According to r2SCAN+D3(BJ)-ATM, the (11$\bar{2}$0) surface plane of tin zirconium bromide (SnZrBr$_6$) (R$\bar{3}$) (17.1 Å thick film) has a surface energy of 0.2 J m⁻².
At the HSE06+BSE level, FrHO (Cmc2$_1$) shows a refractive index at λ = 589 nm from the Bethe–Salpeter equation of 1.856.